scheelite-type NaNdW$_{2}$O$_{8}$ [I$\bar{4}$] | PBE0 (remark: 4f levels left out) | band gap by PBE0 6.34 eV
chalcopyrite AgGaS2 [I-42d] | PBE0 | band gap by PBE0 2.91 eV; vs observed: band gap 2.56 eV